Calculated properties

formula & symmetry & case & functional & remark & result \\
\hline
monoclinic HfO2 & P21/c & In on Hf's site next to a vacancy of O, charge +2, spin 1/2, on the O site with 3 Hf at a mean 2.08 Å, about C1 symmetry, nucleus: O with 3 Hf at 2.04 to 2.20 Å, 2.5 Å from the atom with the most spin & DD-PBE0 on HSE06 geometries & - & ¹⁷O Fermi contact term -23.5 MHz; ¹⁷O dipolar hyperfine coupling T (A∥ = a$_{iso}$ + 2T) -23.4 MHz; nuclear quadrupole coupling constant of ¹⁷O -2.63 MHz; N↑ − N↓ in the atom's Voronoi cell 0.139 electrons \\
alpha-quartz SiO2 & P3221 & B on Si's site next to N on O's site, charge 0, spin 1, about C1 symmetry, nucleus: O with 2 Si at 1.59 to 1.62 Å, 2.63 Å from the atom with the most spin & HSE06 hybrid DFT & the ground state is unsure; HSE06, which gave the structure, may spread the hole too far & ¹⁷O Fermi contact term -7.19 MHz; ¹⁷O dipolar hyperfine coupling T (A∥ = a$_{iso}$ + 2T) -2.40 MHz; nuclear quadrupole coupling constant of ¹⁷O -5.24 MHz; EFG asymmetry parameter η 0.14; N↑ − N↓ in the atom's Voronoi cell 0.029 electrons; integrated s spin density inside the atomic PAW sphere 0.002 electrons \\